Calculations on Zr at the Y position in YAl3N4 (space group Cm) (an ordered alloy) with DFT (r2SCAN) (remark: this charge state isn't settled) yield a closest zirconium–nitrogen distance, charge state 0 of 2.06 Å and a distance of the Zr atom from the lattice site, charge 0 of 0.16 Å.

Calculations on Zr on Al's site in InAl7N8 (space group Cm) (an ordered alloy, on the 4b site with 4 N neighbours at a mean 1.90 Å) with DD-RSH-CAM yield a closest zirconium–nitrogen distance, charge state +1 of 2.02 Å, a distance of the Zr atom from the lattice site, charge +1 of 0.07 Å, a closest zirconium–nitrogen distance, charge state 0 of 2.05 Å and a distance of the Zr atom from the lattice site, charge 0 of 0.22 Å.